First-principles data

DFT (r2SCAN) gives the Ru_Cu + N_i defect complex in CuAl2 (copper dialuminide) [I4/mcm] (theta phase, supercell of 96 atoms when defect-free) a pair separation r(Ru–N) for the most stable structure identified of 3.84 angstrom.